DFT-r2SCAN predicts that Ni migration by the vacancy mechanism in TiSi2 in Cmcm (on Si's site, paired with a vacancy of Si, axes a < c < b) (remark: not checked against measurements; activation energies built on it missed their lab check) has a barrier to migration parallel to the (010) plane of 1.40 eV, an upper bound on the migration barrier for three-dimensional diffusion of 2.40 eV and a maximum saddle-point energy of the dopant-moving jumps, with the lowest dopant–vacancy pair as zero of 1.40 eV.